DFT results

At the r2SCAN+rVV10 level, RuO4 adsorbed on a full inhibitor layer of methanethiol (bound by MeSH → CH3S* + ½ H2; 6.3 per nm²) on bare ruthenium(0001) (1.57 nm² supercell) (remark: the adsorbed precursor is ionized, so this holds only at about one per cell) shows a minimum interatomic distance between Ru of the adsorbed molecule and H of the inhibitor layer of 2.94 Å, a Δz of the precursor's Ru from the undisturbed layer's top heavy atom, positive above it of 1.9 Å and a net charge of the adsorbed molecule by Bader charge analysis of -0.87 e.

At the r2SCAN+rVV10 level, (2,4-dimethylpentadienyl)(ethylcyclopentadienyl)ruthenium adsorbed on a full inhibitor layer of acetic acid (bound by AcOH + OH* → C2H3O2* + H2O; 3.4 per nm²), less one molecule per cell, on amorphous SiO₂ with 4.1 OH per 100 Å² of surface (1.45 nm² supercell) (remark: one patch of a glass that a learned potential made; the slab has a lower form) shows a minimum interatomic distance between Ru of the adsorbed molecule and H of the inhibitor layer of 2.94 Å, a Δz of the precursor's Ru from the undisturbed layer's top heavy atom, positive above it of 0.3 Å and a net charge of the adsorbed molecule by Bader charge analysis of 0.03 e.